Computed values

HISS predicts that Cl on O's site in amorphous In-Zn oxide (In:Zn = 1:5) (remark: a learned potential made the glass; not checked against measurements; a lower hop is often missed; one hop doesn't show how mobile it is; the sites that gave a value needn't be typical) has a standard deviation over sites of the lowest single-hop barrier (charge +1, Cl moves to another place) of 0.72 eV.

DFT-HSE06 gives Mn on Si's site in HfSiO4 (I41/amd) (remark: less sure for a partly filled d or f shell; the host's gap may be too narrow; this method missed its lab check) a transition level above valence band (+1/0) of 1.75 eV, a transition level below conduction band (+1/0) of 5.49 eV, a transition level above valence band (0/-1) of 3.05 eV, a transition level below conduction band (0/-1) of 4.20 eV, a transition level above valence band (-1/-2) of 4.61 eV and a transition level below conduction band (-1/-2) of 2.63 eV.